Simulation summary

We ran PBEsol on the band of the twist of CH2 bonded to C and Si (mixed with the rock of CH3 bonded to C; the lower in wavenumber of 2 such; one mode per cell) at the reacting site after the step O-H* + Si(nPr)Cl3 → O-Si(nPr)Cl2* + HCl on (-111) facet of monoclinic HfO2 hydroxylated to 2.3 terminal and 2.3 bridging OH sites per nm² (1.3 nm² cell) (remark: not checked against measurements; the product may have lower forms; rough, from few k-points) and found that its in-plane infrared intensity I_x + I_y per cell is 21 km/mol.
When an O atom (bonded to 1 Ga and 2 Zn; 3.13 Å from the defect) at interstitial H (charge -1; as a hydroxyl; nearest metals Ga at 2.4 Å, Zn at 2.4 Å, Zn at 2.5 Å, Zn at 2.6 Å and Zn at 2.7 Å) in amorphous oxide of Ga and Zn in the atomic ratio 1:2 is calculated with HSE06 on r²SCAN geometries (remark: such values missed their lab check; a learned potential made the glass; metals trap two of the electrons, and in HSE06 such forms are almost never as stable as charge +1), the ¹⁷O NMR quadrupolar coupling parameter C_Q is 5.08 MHz.
When B trapped at a vacancy of Ta in TaSi2 in P6222 is calculated with RPBE on rescaled r²SCAN geometries (remark: not checked against measurements), the log₁₀ c_v for 50% B trapping at 100 °C (c_v in vacancies per host atom) is -9.1, the log₁₀ c_v for 50% B trapping at 400 °C (c_v in vacancies per host atom) is -5.5 and the log₁₀ c_v for 50% B trapping at 800 °C (c_v in vacancies per host atom) is -3.8.
When an O atom (bonded to 1 Ga and 3 Zn; to 1 Ga and 2 Zn without the defect; 3.87 Å from the defect) at an O vacancy holding one H (charge +1; as H on metal; the missing O was bonded to 1 Ga and 3 Zn; nearest metals Ga at 1.8 Å, Zn at 2.1 Å, Zn at 2.6 Å, Zn at 2.8 Å and Ga at 3.2 Å) in amorphous oxide of Ga and Zn in the atomic ratio 1:5 is calculated with r2SCAN (remark: not checked against measurements; a learned potential made the glass; without the cell's charged background, about 0.2 eV higher per unit of positive charge; with the core hole its sign may differ), the initial-state O 1s core-level shift (CLS) from the mean O binding energy in the defect-free film is 0.19 eV and the O 1s BE shift (initial state only, same atom, defective minus pristine) is 0.36 eV.
We ran DD-PBE0 on HSE06 geometries on La on Zr's site next to Si on Hf's site in HfZrO4 in Pc (polar orthorhombic phase, Hf and Zr in alternate (001) planes, charge 0, spin 1/2, about C1 symmetry, nucleus: Si with 4 O at 1.66 to 1.70 Å, part of the defect, 2.81 Å from the atom with the most spin) (remark: a lower, rearranged state exists; the isotropic part lacks core polarization) and found that its A_iso(²⁹Si) is 1.71 MHz and its anisotropic HF interaction constant b for ²⁹Si (defined by A∥ = a + 2b) is -0.40 MHz.
When the gas-phase formation of WBrF5 and HF from WF6 and HBr by protonolysis is calculated with transition-state theory with Eckart tunneling on PW6B95-D3(BJ)//ωB97X-D3(BJ) (remark: the same calculation in ωB97M-V missed its lab check on rates; part of the path wasn't followed, so the barrier may be higher), the log10 of the high-pressure-limit rate constant (cm³ molecule⁻¹ s⁻¹) at 100 °C is -27.9, the log10 of the high-pressure-limit rate constant (cm³ molecule⁻¹ s⁻¹) at 200 °C is -24.7, the log10 of the high-pressure-limit rate constant (cm³ molecule⁻¹ s⁻¹) at 300 °C is -22.5 and the log10 of the high-pressure-limit rate constant (cm³ molecule⁻¹ s⁻¹) at 400 °C is -21.0.
We ran r²SCAN+rVV10 on the reaction Si-O + H2S → Si-SH + H-O of one molecule with one Si-O bond in amorphous SiOCN with 11% H (modelled as Si40O40N18C10H14) (at one 1.62 Å bond picked as typical, with the attacked Si bonded to 3 O and 1 N, and the leaving O to 2 Si at an angle of 120° to the bond, before the molecule comes) (remark: the glass is a bond-switching model) and found that its Bader charge on the attacked Si atom is 3.21 e and its leaving O Bader charge is -1.64 e.
When the etch step (*Ge)2(*GeH)Ge(OH) + HCl(g) → (*Ge)2(*GeH)GeCl + H2O(g) (HCl replacing OH) on (OH + H)/Ge(100)-(2×1) (one pair on each dimer, every OH on the same side of the row) (at the Ge that starts bonded to O at 1.80, Ge at 2.44, Ge at 2.45 and Ge at 2.52 Å, whose 1.80 Å bond breaks, 1.28 nm² cell) is calculated with HSE06-D3(BJ)//r²SCAN+rVV10 with a CCSD(T) cluster correction (remark: r2SCAN+rVV10 missed its lab check on barriers; a higher saddle may lie on the way; a proton is already shared or passed in the adsorbed state; the saddle covers only a later part of the step), the intrinsic activation barrier (referenced to the adsorbed reactants) is 0.21 eV.